First-principles data

With HSE06 ΔSCF on r²SCAN+rVV10 geometries, we obtain for a surface Si atom (bonded to H and 2 Si, and to Cl of the adsorbate; 0.1 Å above the adsorbate-free surface's top heavy atom) beside reacted PCl3 (split into Cl2P (on Si) and Cl (on Si)) on H-terminated Si(100)-(2×1) (one H per dimer atom) (coverage 0.85 per nm²) (remark: its lab check passed, but had no case like this; other products may be lower) a core-level Si 2p3/2 binding energy (from the vacuum level of the adsorbate-free surface, calibrated to one measured line) of 105.10 eV and a core-level Si 2p3/2 binding-energy shift (relative to the substrate's own line) of 1.19 eV.